Calculated properties

monoclinic hafnium oxide, nearest-neighbor Sn$_\text{Hf}$–H$_\text{i}$ pair, charge +1, C1 symmetry; PBEsol at r2SCAN's lattice; bond length r(H–O) in the defect centre 0.996 angstrom; d(H···O) from the defect H to the closest acceptor it faces 1.925 angstrom
IGZO (InGaZnO$_4$) (space group P2/m), nearest-neighbor V$_\text{Ga}$–H$_\text{i}$ pair, Ga and Zn ordered in rows, charge -2, Cs symmetry; r2SCAN; bond length r(H–O) in the defect centre 0.984 angstrom; d(H···O) from the defect H to the closest acceptor it faces 2.069 angstrom; total spin magnetic moment 0 Bohr magnetons